InBi4Se7 in P-3m1 (-1% biaxial strain in the (0001) plane) was studied in GFN1-xTB (tight binding), where its cell volume per atom equals 25.2 Å³ per atom.

FeCo4Mn in P6/mmm was studied in PET-OMat-S (machine-learned potential), where its lowest optical-branch frequency at the BZ center (negative for an imaginary mode) equals 79.38 cm-1.

SrCa4MgSe6 in C2/m was studied in SevenNet-0+D3(BJ) (machine-learned potential), where its B_0 equals 53 GPa.

Au7Co in I4/mmm was studied in GGA-PBEsol (remark: not the ground state), where its crystal density equals 18.32 g cm⁻³, its mean nearest-neighbor separation equals 2.800 Å, its lattice constant a equals 4.046 Å, its unit cell dimension c equals 15.92 Å and its avg. NN distance at the Au site (12 neighbors) equals 2.852 Å.